Calculated properties

Ta5ZrC6 (space group C2/m) was studied in DFT-r2SCAN, where its interband ε_2 at 3 eV equals 5.6 and its interband ε_2 at 5 eV equals 16.
ZnAuAgSr (space group R3m) was studied in DFT-r2SCAN, where its interband ε_2 at 0.5 eV equals 67, its interband ε_2 at 0.75 eV equals 50, its interband ε_2 at 1 eV equals 26, its interband ε_2 at 1.25 eV equals 18, its interband ε_2 at 1.5 eV equals 11 and its interband ε_2 at 2 eV equals 6.1.
Within DFT-r2SCAN, In2Pt3Si (space group Cmcm) is found to have an interband ε_2 at 0.5 eV of 70, an interband ε_2 at 0.75 eV of 39, an interband ε_2 at 1 eV of 24, an interband ε_2 at 1.25 eV of 21, an interband ε_2 at 1.5 eV of 19 and an interband ε_2 at 2 eV of 14.
Within DFT-r2SCAN, Rh2Mg3Ba (space group Cmcm) is found to have an interband ε_2 at 3 eV of 7.0 and an interband ε_2 at 5 eV of 3.8.
Gd2RuAl3 (space group P63/mmc) was studied in DFT-r2SCAN, where its interband ε_2 at 0.5 eV equals 37, its interband ε_2 at 0.75 eV equals 32, its interband ε_2 at 1 eV equals 32, its interband ε_2 at 1.25 eV equals 33, its interband ε_2 at 1.5 eV equals 29 and its interband ε_2 at 2 eV equals 24.
Within DFT-r2SCAN, ZnRh4Ca2Sb3 (space group P-4m2) is found to have an interband ε_2 at 0.5 eV of 56, an interband ε_2 at 0.75 eV of 36, an interband ε_2 at 1 eV of 35, an interband ε_2 at 1.25 eV of 27, an interband ε_2 at 1.5 eV of 20 and an interband ε_2 at 2 eV of 14.
CdNi4Th (space group F-43m) was studied in DFT-r2SCAN, where its interband ε_2 at 0.5 eV equals 63, its interband ε_2 at 0.75 eV equals 80, its interband ε_2 at 1 eV equals 41, its interband ε_2 at 1.25 eV equals 39, its interband ε_2 at 1.5 eV equals 32 and its interband ε_2 at 2 eV equals 19.
Within DFT-r2SCAN, Pt7MgAs2 (space group I4/mmm) is found to have an interband ε_2 at 3 eV of 13 and an interband ε_2 at 5 eV of 7.2.